[transition-state theory on r²SCAN+rVV10] bare Ru(0001), reaction HfCl4 → HfCl3* + Cl* at a full inhibitor layer of diethyl disulfide (bound by Et2S2 → 2 C2H5S*; 2.5 per nm²), less one molecule per cell,, 1.57 nm² cell, gas at 10 Pa (remark: not checked against measurements; from a constrained structure, not a true saddle; the inhibitors move aside, over an unknown barrier; the product can fall back, so it assumes a further step that takes 1 s; with estimated vibrations): log10 of the net rate per site in s⁻¹ at 150 °C, ignoring competing reactions = -1.4, log10 of the net rate per site in s⁻¹ at 250 °C, ignoring competing reactions = -1.0, log10 of the net rate per site in s⁻¹ at 350 °C, ignoring competing reactions = -0.8
[transition-state theory on r²SCAN+rVV10] bare Cu(111), reaction HfCp2Cl2 → C10H9Cl2Hf* + H* (by C-H scission; HfCp2Cl2 = dichlorobis(cyclopentadienyl)hafnium), 0.88 nm² cell, gas at 10 Pa (remark: this method missed its lab check on sticking probabilities; assumes that the H is carried off): log10 of the net rate per site in s⁻¹ at 150 °C, ignoring competing reactions = -1.3, log10 of the net rate per site in s⁻¹ at 250 °C, ignoring competing reactions = -1.3, log10 of the net rate per site in s⁻¹ at 350 °C, ignoring competing reactions = -1.3, log10 of the net rate per site in s⁻¹ at 450 °C, ignoring competing reactions = -1.2
[transition-state theory on ωB97M-V//r²SCAN+rVV10] OH-terminated amorphous Al₂O₃ (7.2 OH nm⁻²), reaction [C2H5O]* + Mo(cht)(CO)3 → [C2H5O]Mo(cht)(CO)2* + CO (Mo(cht)(CO)3 = tricarbonyl(cycloheptatriene)molybdenum) at a full inhibitor layer of ethanol (bound by EtOH + OH* → C2H5O* + H2O; 5.4 per nm²), less one molecule per cell,, 1.11 nm² cell, gas at 10 Pa (remark: not checked against measurements; a spectator ligand has slipped on or left its metal; from a constrained structure, not a true saddle; one patch of a glass that a learned potential made; the slab has a lower form; with estimated vibrations): log10 of the net rate per site in s⁻¹ at 150 °C, ignoring competing reactions = -4.5, log10 of the net rate per site in s⁻¹ at 250 °C, ignoring competing reactions = -4.1, log10 of the net rate per site in s⁻¹ at 350 °C, ignoring competing reactions = -3.8
[transition-state theory on optB88-vdW//r²SCAN+rVV10] bare (100) face of TiN, reaction Mo(MeCp)(CO)2(NO) → O* + C8H7MoNO2* (Mo(MeCp)(CO)2(NO) = dicarbonyl(methylcyclopentadienyl)(nitrosyl)molybdenum) at a full inhibitor layer of bis(dimethylamino)dimethylsilane (bound by SiMe2(NMe2)2 → SiC4H12N* + C2H6N*; 1.1 per nm²), 1.78 nm² cell, gas at 10 Pa (remark: not checked against measurements; from a constrained structure, not a true saddle; its electronic state is in doubt; the rate leaves out the wait in a deeper state, so may be far too fast; the top may be a constrained point on the way into the layer; with estimated vibrations): log10 of the net rate per site in s⁻¹ at 150 °C, ignoring competing reactions = -0.4, log10 of the net rate per site in s⁻¹ at 250 °C, ignoring competing reactions = -0.7, log10 of the net rate per site in s⁻¹ at 350 °C, ignoring competing reactions = -1.0
[transition-state theory on rev-vdW-DF2//r²SCAN+rVV10] amorphous Si₃N₄ with 4.3×10¹⁴ cm⁻² NH₂ and 4.3×10¹⁴ cm⁻² NH, reaction N-H* + SiMe3Cl → N-SiMe3* + HCl (SiMe3Cl = chlorotrimethylsilane), 1.16 nm² cell, gas at 10 Pa (remark: this method missed its lab check on sticking probabilities; its edge-sharing tetrahedra may be unusually reactive; one patch of a glass that a learned potential made; the adsorbed by-product has given its proton to another atom; the slab has a lower form): log10 of the net rate per site in s⁻¹ at 150 °C, ignoring competing reactions = -7.5, log10 of the net rate per site in s⁻¹ at 250 °C, ignoring competing reactions = -6.4, log10 of the net rate per site in s⁻¹ at 350 °C, ignoring competing reactions = -5.6, log10 of the net rate per site in s⁻¹ at 450 °C, ignoring competing reactions = -5.0
[transition-state theory on r²SCAN+rVV10] bare tungsten(110), reaction C4H12NSi* + H2O → C4H13NSi + OH* at a full inhibitor layer of bis(dimethylamino)dimethylsilane (bound by SiMe2(NMe2)2 → SiC4H12N* + C2H6N*; 1.3 per nm²), 1.48 nm² cell, gas at 10 Pa (remark: this method missed its lab check on layers' densities and losses; the adsorbed product is no minimum; the loss may only thin the layer; the products lie above the transition state; with estimated vibrations): log10 of the net rate per site in s⁻¹ at 150 °C, ignoring competing reactions = -16.3, log10 of the net rate per site in s⁻¹ at 250 °C, ignoring competing reactions = -9.3, log10 of the net rate per site in s⁻¹ at 350 °C, ignoring competing reactions = -4.7, log10 of the net rate per site in s⁻¹ at 450 °C, ignoring competing reactions = -1.4
[transition-state theory on rev-vdW-DF2//r²SCAN+rVV10] Si(100)-(2×1) with H-Si-Si-H surface dimers (one H per dimer atom), reaction Si-H* + TiI4 → Si-I* + TiHI3, 1.18 nm² cell, gas at 10 Pa (remark: this method missed its lab check on sticking probabilities): log10 of the net rate per site in s⁻¹ at 150 °C, ignoring competing reactions = -8.7, log10 of the net rate per site in s⁻¹ at 250 °C, ignoring competing reactions = -7.3, log10 of the net rate per site in s⁻¹ at 350 °C, ignoring competing reactions = -6.4, log10 of the net rate per site in s⁻¹ at 450 °C, ignoring competing reactions = -5.6
[transition-state theory on optB88-vdW//r²SCAN+rVV10] bare platinum(111), reaction SiMe3(NMe2) → SiMe3* + NMe2* (SiMe3(NMe2) = (dimethylamino)trimethylsilane), 1.07 nm² cell, gas at 10 Pa (remark: r2SCAN+rVV10 missed its lab check on sticking probabilities; its electronic state is in doubt; the product can fall back, so it assumes a further step that takes 1 s; with estimated vibrations): log10 of the net rate per site in s⁻¹ at 150 °C, ignoring competing reactions = 0.2, log10 of the net rate per site in s⁻¹ at 250 °C, ignoring competing reactions = -1.2, log10 of the net rate per site in s⁻¹ at 350 °C, ignoring competing reactions = -3.6, log10 of the net rate per site in s⁻¹ at 450 °C, ignoring competing reactions = -5.2